* am-InGaZnO4, O atom (bonded to 1 In, 1 Ga and 2 Zn; to 1 Ga and 2 Zn without the defect; 3.81 Å from the defect) at interstitial H (charge -1; as a hydroxyl; nearest metals Zn at 2.2 Å, Ga at 2.4 Å, Ga at 2.6 Å, In at 2.7 Å and Ga at 3.1 Å): r2SCAN meta-GGA (remark: such values missed their lab check; a learned potential made the glass; the structure isn't a minimum in HSE06; metals trap two of the electrons, and in HSE06 such forms are almost never as stable as charge +1; includes a lasting rearrangement of the glass) ¹⁷O quadrupolar coupling constant C_Q -4.35 MHz, quadrupolar asymmetry parameter ηQ 0.79
* Mo (space group Im-3m, No. 229), coherent twin interface on the (112) plane: RPBE on r²SCAN geometries (remark: not checked against measurements) fault energy per unit area 548 mJ/m²
* monoclinic HfO2 (space group P21/c), Co on Hf's site, charge 0, spin 5/2, about C1 symmetry, nucleus: O with 1 Co at 2.13 Å and 2 Hf at 2.22 to 2.25 Å, 2.13 Å from the atom with the most spin: DD-PBE0 on HSE06 geometries (remark: a lower, rearranged state exists) isotropic hyperfine interaction with the oxygen-17 nucleus -17.9 MHz, b(¹⁷O) in A∥ = a + 2b -23.7 MHz, ¹⁷O quadrupole coupling constant -13.9 MHz, ∫(ρ↑ − ρ↓) dV over the atom's Voronoi cell 0.904 electrons
* adsorbate-free Si(100) with buckled Si-Si dimers in a p(2×2) arrangement, C atom (in C3H8N; bonded to 3 H and C) of the adsorbed product of the step Hf(NEtMe)4 → Hf(NEtMe)3* + NEtMe*, coverage 0.85 per nm²: PBEsol ΔSCF on r²SCAN+rVV10 geometries (remark: its lab check passed, but had no case like this; the product may have lower forms) carbon 1s ionisation energy referred to the adsorbate-free surface's vacuum level after calibration against a single measured line 289.81 eV
* elementary step Cu(CH3)* + * → Cu* + CH3* on Cu(111): harmonic transition-state theory on r²SCAN+rVV10//rev-vdW-DF2 (remark: the same calculation in rev-vdW-DF2 missed its lab check on barriers) log10 of the forward rate constant in s⁻¹ at 200 °C 7.0, log10 of the forward rate constant in s⁻¹ at 300 °C 7.9, log10 of the forward rate constant in s⁻¹ at 400 °C 8.5, log10 of the backward rate constant in site⁻¹ s⁻¹ at 300 °C and unit coverages 9.6
* Σ49 (9-14)[11-2] symmetric tilt grain boundary in fcc Al: r2SCAN meta-GGA closest Al-Al approach 2.50 Å
* interstitial O in amorphous In-Zn oxide (In:Zn = 5:1), at a site where it rests at charge 0 as a peroxide ion, with O bonded to Zn at 1.98 Å, Zn at 2.05 Å, In at 2.22 Å, and O bonded to Zn at 2.01 Å, In at 2.42 Å, In at 2.44 Å: HISS (remark: a learned potential made the glass; not checked against measurements, and a related check on crystals missed; a single hole may be bound too weakly; one site in one model; includes a lasting rearrangement of the glass) effective Hubbard correlation energy U of the defect -1.06 eV
* RuO2 (space group P42/mnm): r2SCAN meta-GGA (remark: run without spin, though r2SCAN would give the crystal moments) bulk modulus B (uniform strain, no internal relaxation) 290 GPa
* otherwise H-covered Si(001)-2×1, with its top layer of Ge, reaction SnH2* → Sn* + H2(g) (elimination from an adsorbed fragment; the group's H leaves with one of its own H atoms) bridging neighbouring atoms of two dimers in one row (Ge and Ge), 2.36 nm² cell: transition-state theory on rev-vdW-DF2//r²SCAN+rVV10 (remark: not checked against measurements) log₁₀ of the first-order rate constant for barrier crossing at 400 °C, in s⁻¹ 3.6, log₁₀ of the first-order rate constant for barrier crossing at 600 °C, in s⁻¹ 5.9, log₁₀ of the first-order rate constant for barrier crossing at 800 °C, in s⁻¹ 7.3, log₁₀ of the first-order rate constant for barrier crossing at 1000 °C, in s⁻¹ 8.3
* surface reaction CNCO_ads → CN_ads + CO_ads over Ru(10-15): harmonic transition-state theory on r²SCAN+rVV10//rev-vdW-DF2 (remark: the same calculation in rev-vdW-DF2 missed its lab check on barriers; no saddle was found on the path) log10 of the forward rate constant in s⁻¹ at 200 °C 13.0, log10 of the forward rate constant in s⁻¹ at 300 °C 13.0, log10 of the forward rate constant in s⁻¹ at 400 °C 13.1, log10 of the backward rate constant in site⁻¹ s⁻¹ at 300 °C and unit coverages -2.1
* MgNi2Sn (space group Fm-3m), r2SCAN structure: HSE06 + Boltzmann transport with a constant mean free path (remark: the same calculation in r2SCAN missed its lab check) apparent charge-carrier density from the modulus of the mean Hall constant at 295 K 9.87 ×10²² cm⁻³, Hall mobility at 295 K normalized to a 1 nm mean free path 0.772 cm²/(V s)
* Y-substituted AlN in the layered hexagonal phase, kept flat, with Y at 16.7% cation-site occupancy, stress-free, one quasi-random Al40Y8N48 cell: r²SCAN+rVV10 V/N_cation 21.86 Å³, axial ratio 1.287
* C_Ir in the outermost atomic layer of Ir(100), C relaxes off the site: rev-vdW-DF2 (remark: the real surface reconstructs, unlike this one) z(C) − z(top atoms of clean surface) 0.35 Å, off-site displacement of C 2.08 Å, d_min(C–Ir) 1.98 Å, C Bader charge -0.50 e, maximal displacement magnitude among host atoms 0.20 Å
* gas-phase reaction TeCl(OEt) → TeCl + OEt: PBE0-D3(BJ) (remark: not checked against measurements; spin-orbit coupling is treated only roughly) bond dissociation energy at 298 K (as an enthalpy) 205.3 kJ/mol, ΔrS(298 K, 1 bar) 162 J/(mol K)
* Ga-Zn-O in the amorphous phase (Ga:Zn at. ratio 2:1), O atom (bonded to 3 Ga; 2.90 Å from the defect) at interstitial H (charge -1; as H on metal; nearest metals Ga at 1.6 Å, Ga at 1.9 Å, Ga at 2.6 Å, Zn at 2.7 Å and Zn at 3.2 Å): r2SCAN meta-GGA (remark: not checked against measurements; a learned potential made the glass; usually not the lowest form at this charge; without the cell's charged background, about 0.2 eV higher per unit of positive charge; with the core hole its sign may differ) initial-state O 1s core-level shift (CLS) from the mean O binding energy in the defect-free film -0.05 eV, O 1s binding energy shift without final-state effects, relative to the same atom in the absence of the defect 0.02 eV
* SiH3 adlayer on the Co/Si-terminated CoSi2(110) surface, 1.21 nm² cell: rev-vdW-DF2 Φ(θ = 6.6 nm⁻²) 4.75 eV, average Bader charge per adsorbate at a coverage of 6.6 nm⁻² -0.01 e, Φ(θ = 7.4 nm⁻²) 4.73 eV, average Bader charge per adsorbate at a coverage of 7.4 nm⁻² -0.07 e, Φ(θ = 8.2 nm⁻²) 4.75 eV, average Bader charge per adsorbate at a coverage of 8.2 nm⁻² -0.08 e
* hydroxylated β-Ga2O3(010), with 5.8 terminal OH and 5.8 bridging OH per nm², reaction O-H* + Hf(NMe2)4 → O-Hf(NMe2)3* + HNMe2 (first ligand exchange), 1.37 nm² cell: HSE06-D3(BJ)//r²SCAN+rVV10 (remark: r2SCAN+rVV10 missed its lab check on barriers; a barrierless path may exist; a lower path may exist; other bonds change too) Ea (relative to the path's starting point) 0.14 eV, transition-state energy relative to the separated reactants -1.62 eV, Ea,rev (from adsorbed products) 0.89 eV, overall energy barrier including desorption (largest rise from any state to a later one) 0.86 eV
* (Sc, Mo) co-doped anatase TiO2 (2 Sc_Ti + 1 Mo_Ti in 16 f.u.), lowest arrangement found, stress-free, space group P-4m2, the ideal anatase cell's axes a ≤ b: PBEsol on r²SCAN+rVV10 geometries (remark: this method missed its lab check) ε∞,aa 6.54, b-axis optical permittivity 6.54, clamped-ion dielectric constant in the c direction 5.98
* amorphous Ga-Zn oxide (Ga:Zn = 5:1), O vacancy holding one H (charge 0; as H on metal; the missing O was bonded to 2 Ga and 1 Zn; nearest metals Ga at 1.7 Å, Ga at 1.8 Å, Zn at 2.4 Å, Ga at 2.9 Å and Ga at 3.1 Å): LAK on r²SCAN geometries (remark: not checked against measurements; a learned potential made the glass; this form is never the stable one in HSE06) rms width of the whole ESR spectrum from In, Ga and H hyperfine coupling 50.1 mT, RMS field spread σB of the whole In, Ga and H EPR hyperfine pattern about its center of gravity (largest single-nucleus contribution excluded) 20.0 mT, spin participation ratio (as a fraction of a cell of about 170 atoms) 0.045
* amorphous SiO2 slab bearing 4.1 OH per square nanometer of surface, band of the symmetric Si-O stretch of OH bonded to Si (mixed with the Si-O stretch of OH bonded to Si; motion of the slab's own bonds; one mode per cell), 1.5 nm² cell: DFT (PBEsol) (remark: one small patch, and a learned potential made the glass) ⟨d⟩ of the stretching bonds 1.632 Å
* Si + Xe system (two neutral atoms in free space), lowest electronic state found, classical scattering by the repulsive part of the potential, Si striking Xe at rest, by laboratory energy: scalar-relativistic r²SCAN (remark: not checked against measurements) nuclear stopping cross section per target atom at a projectile energy of 121 eV 163 eV Å², nuclear stopping cross section per target atom at a projectile energy of 364 eV 276 eV Å², nuclear stopping cross section per target atom at a projectile energy of 1214 eV 456 eV Å², nuclear stopping cross section per target atom at a projectile energy of 3642 eV 642 eV Å²
* Cu2O(100) surface bearing 5.6 bridging OH groups per nm², representing the native oxide of copper, reaction O-H* + HfCl4 → O-HfCl3* + HCl at a full inhibitor layer of 3-hexyne (bound by hexyne + H* → C6H11*; 2.8 per nm²), less one molecule per cell,, 1.43 nm² cell, gas at 10 Pa: transition-state theory on r²SCAN+rVV10 (remark: not checked against measurements; an unconfirmed saddle; other bonds change too; with estimated vibrations) Arrhenius activation energy at 250 °C, relative to the adsorbed state 0.21 eV, log10 A (s⁻¹), reaction from the adsorbed state, 250 °C 13.1, log10 k_fwd (k_fwd in s⁻¹, adsorbed reactant) at 250 °C 11.1, log10 of the backward rate constant (s⁻¹) at 250 °C 12.2, log10 of the reactive sticking coefficient at 250 °C 0.0
* the gas-phase dissociation MoO2Br2 → MoO2Br + Br: PBE0-D3(BJ)//ωB97X-D3(BJ) (remark: not checked against measurements) bond dissociation energy at 0 K 3.61 eV
* wurtzite polymorph of Zn0.67Mg0.33O missing 2.08% of its lattice oxygen with the resulting vacancies uncompensated, stress-free, one quasi-random Zn32Mg16O47 cell: DFT (PBEsol) (remark: the same calculation in HSE06 missed its lab check) theoretical band gap Eg (counting any defect levels) 1.64 eV